Simulation summary

With r²SCAN, we obtain for Ag3Au12Sb (P4/mmm) an electron occupation of the 4d subshell per silver atom of 9.9, a centre of gravity of the occupied Ag 4d states with respect to the Fermi energy of -4.55 eV, an electron occupation of the 5d subshell per gold atom of 9.8, a centre of gravity of the occupied Au 5d states with respect to the Fermi energy of -4.31 eV, an electron occupation of the 5s subshell per antimony atom of 1.9 and a centre of gravity of the occupied Sb 5s states with respect to the Fermi energy of -9.32 eV.
Calculations on HfRhAuZn (I-4m2) with r²SCAN yield an electron occupation of the 3d subshell per zinc atom of 9.9 and a centre of gravity of the occupied Zn 3d states with respect to the Fermi energy of -8.05 eV.
Calculations on MgNi2SbO6 (R3) with r2SCAN+U yield an electron occupation of the 3d subshell per nickel atom of 8.1, a centre of gravity of the occupied Ni 3d states with respect to the Fermi energy of -3.29 eV, an electron occupation of the 5s subshell per antimony atom of 0.7, a centre of gravity of the occupied Sb 5s states with respect to the Fermi energy of -8.63 eV, an electron occupation of the 5p subshell per antimony atom of 1.0 and a centre of gravity of the occupied Sb 5p states with respect to the Fermi energy of -5.45 eV.
Calculations on La5Pb3As (P63/mcm) with r²SCAN yield an electron occupation of the 5d subshell per lanthanum atom of 1.9, an electron occupation of the 4f subshell per lanthanum atom of 0.1, a centre of gravity of the occupied La 4f states with respect to the Fermi energy of -1.16 eV, an electron occupation of the 6s subshell per lead atom of 1.5, a centre of gravity of the occupied Pb 6s states with respect to the Fermi energy of -8.16 eV and an electron occupation of the 6p subshell per lead atom of 3.0.
Calculations on Rb4LiCu3F12 (I4/mmm) with r²SCAN yield an electron occupation of the 4p subshell per rubidium atom of 6.0, a Rb 4p-band center vs. VBM (occupied states) of -8.29 eV, an electron occupation of the 3d subshell per copper atom of 9.0, a Cu 3d-band center vs. VBM (occupied states) of -2.82 eV, an electron occupation of the 2p subshell per fluorine atom of 5.7 and a F 2p-band center vs. VBM (occupied states) of -3.30 eV.
With r²SCAN, we obtain for La3Pt3Ga8 (C2/m) an electron occupation of the 4s subshell per gallium atom of 1.1, a centre of gravity of the occupied Ga 4s states with respect to the Fermi energy of -6.57 eV, an electron occupation of the 4p subshell per gallium atom of 2.0 and a centre of gravity of the occupied Ga 4p states with respect to the Fermi energy of -3.25 eV.
With r²SCAN, we obtain for Sc2CoGa (Fm-3m) an electron occupation of the 3d subshell per scandium atom of 1.9, a centre of gravity of the occupied Sc 3d states with respect to the Fermi energy of -1.83 eV, an electron occupation of the 3d subshell per cobalt atom of 7.8, a centre of gravity of the occupied Co 3d states with respect to the Fermi energy of -2.22 eV, an electron occupation of the 4s subshell per gallium atom of 1.3 and a centre of gravity of the occupied Ga 4s states with respect to the Fermi energy of -6.72 eV.
With r²SCAN, we obtain for Sc2FeNiC (P4/mmm) an electron occupation of the 2p subshell per carbon atom of 3.5 and a centre of gravity of the occupied C 2p states with respect to the Fermi energy of -3.48 eV.